Computed values

Ag1 La2 S4 Tl1 (#63)
functional: HSE06
theoretical bandgap: 2.01 eV

RbLiNd2Mo4O16 (C2/c)
functional: r2SCAN
E(VB) − E(VB−1): 0.00 eV